First-principles data

| formula | case | functional | remark | result |
|---|---|---|---|---|
| conversion of adsorbed CH3C(C)CHC(CH3)CHO and adsorbed oxygen into adsorbed CH3C(C)CC(CH3)CHO and adsorbed OH on Ru(10-11) | - | harmonic transition-state theory on r²SCAN+rVV10//rev-vdW-DF2 | the same calculation in rev-vdW-DF2 missed its lab check on barriers | log10 of the forward rate constant in s⁻¹ at 200 °C, per site at unit coverages -6.5; log10 of the forward rate constant in s⁻¹ at 300 °C, per site at unit coverages -2.8; log10 of the forward rate constant in s⁻¹ at 400 °C, per site at unit coverages -0.2; 300 °C reverse rate constant per site at unit coverages, log10(k/s⁻¹) -1.6 |
| elementary step SiH3Cl* → SiH3* + Cl* at the Co/Si-terminated (100) surface of CoSi | - | harmonic transition-state theory on rev-vdW-DF2 | this method missed its lab check on barriers; it probably has a faster way to split | log10 of the forward rate coefficient in s⁻¹ at 200 °C 8.7; log10 of the forward rate coefficient in s⁻¹ at 300 °C 9.4; log10 of the forward rate coefficient in s⁻¹ at 400 °C 9.9; 300 °C reverse rate constant per site at unit coverages, log10(k/s⁻¹) 8.7; reactive sticking coefficient at 300 °C (log10) 0.0 |
| dissociation of adsorbed Mo(OH)Cl4 into adsorbed MoOCl4 and H on Mo/Si-terminated tetragonal MoSi2(110) | - | harmonic transition-state theory on rev-vdW-DF2 | this method missed its lab check on barriers | log10 of the forward rate coefficient in s⁻¹ at 200 °C 0.4; log10 of the forward rate coefficient in s⁻¹ at 300 °C 2.6; log10 of the forward rate coefficient in s⁻¹ at 400 °C 4.1; 300 °C reverse rate constant per site at unit coverages, log10(k/s⁻¹) 1.8 |
| the reaction MoO2Cl* → MoO2* + Cl* on Mo/N-terminated β-Mo2N(001) | - | harmonic transition-state theory on RPBE//rev-vdW-DF2 | - | log10 of the forward rate coefficient in s⁻¹ at 200 °C 7.7; log10 of the forward rate coefficient in s⁻¹ at 300 °C 8.6; log10 of the forward rate coefficient in s⁻¹ at 400 °C 9.3; 300 °C reverse rate constant per site at unit coverages, log10(k/s⁻¹) 5.9 |
| the reaction MoF* → Mo* + F* on Si-terminated Mo3Si(110) | - | harmonic transition-state theory on rev-vdW-DF2 | this method missed its lab check on barriers; the saddle has no imaginary mode on a rigid slab; an earlier saddle may be higher | log10 of the forward rate coefficient in s⁻¹ at 200 °C 0.5; log10 of the forward rate coefficient in s⁻¹ at 300 °C 2.5; log10 of the forward rate coefficient in s⁻¹ at 400 °C 3.9; 300 °C reverse rate constant per site at unit coverages, log10(k/s⁻¹) 6.9 |
| reaction Sc(Me-amd)* + H* → Sc* + HMe-amd* on Al/Sc-terminated Al3Sc(111) | HMe-amd: N,N'-dimethylacetamidine, Me-amd: N,N'-dimethylacetamidinate | harmonic transition-state theory on optB88-vdW//rev-vdW-DF2 | the same calculation in rev-vdW-DF2 missed its lab check on barriers; the saddle is only one stage's, and another may be higher; the barrier may be too low, as DFT didn't follow the whole path; DFT didn't follow the whole path | log10 of the forward rate constant in s⁻¹ at 200 °C, per site at unit coverages -15.5; log10 of the forward rate constant in s⁻¹ at 300 °C, per site at unit coverages -10.8; log10 of the forward rate constant in s⁻¹ at 400 °C, per site at unit coverages -7.5; 300 °C reverse rate constant per site at unit coverages, log10(k/s⁻¹) 6.8 |
| the reaction AlCl4* → AlCl3* + Cl* on Al/Rh-terminated RhAl(110) | - | harmonic transition-state theory on RPBE//rev-vdW-DF2 | - | log10 of the forward rate coefficient in s⁻¹ at 200 °C 6.2; log10 of the forward rate coefficient in s⁻¹ at 300 °C 7.3; log10 of the forward rate coefficient in s⁻¹ at 400 °C 8.0; 300 °C reverse rate constant per site at unit coverages, log10(k/s⁻¹) 4.4 |
| CCCHCCF(a) → CCCHCC(a) + F(a) on the Al-terminated (001) face of θ-CuAl2 | - | harmonic transition-state theory on r²SCAN+rVV10//rev-vdW-DF2 | the same calculation in rev-vdW-DF2 missed its lab check on barriers | log10 of the forward rate coefficient in s⁻¹ at 200 °C 7.9; log10 of the forward rate coefficient in s⁻¹ at 300 °C 8.8; log10 of the forward rate coefficient in s⁻¹ at 400 °C 9.4; 300 °C reverse rate constant per site at unit coverages, log10(k/s⁻¹) -5.4 |